r2SCAN predicts that HoCuO₂ [P2₁/c] (remark: 4f levels left out) has a theoretical smallest direct band-gap energy E_g,dir of 1.84 eV.

HSE06 gives Rb₂Se [Pnma] a theoretical smallest direct band-gap energy E_g,dir of 2.64 eV.

r2SCAN+U predicts that CsFe₄Al₇O₁₇ [P6₃/mmc] has a theoretical smallest direct band-gap energy E_g,dir of 2.44 eV.

HSE06 predicts that Cs₂CaCl₄ [I4/mmm] has a theoretical smallest direct band-gap energy E_g,dir of 6.53 eV.

HSE06 predicts that Li₂Mg₂Hg₃Al₂S₉ [P1] has a theoretical smallest direct band-gap energy E_g,dir of 2.96 eV.

HSE06 predicts that Cs₂GeTeSe₂ [C2/m] has a theoretical smallest direct band-gap energy E_g,dir of 1.69 eV and a theoretical band gap including spin-orbit coupling of 1.56 eV.

HSE06 predicts that OsSbP [P2₁/c] has a theoretical smallest direct band-gap energy E_g,dir of 1.27 eV and a theoretical band gap including spin-orbit coupling of 1.01 eV.

HSE06 gives ZnMoPoO₆ [P2₁2₁2] a theoretical smallest direct band-gap energy E_g,dir of 4.55 eV, a theoretical band gap including spin-orbit coupling of 4.24 eV, a crystallographic density D_x of 6.32 g/cm^3 and an energy relative to the most stable decomposition products of 30 meV atom⁻¹.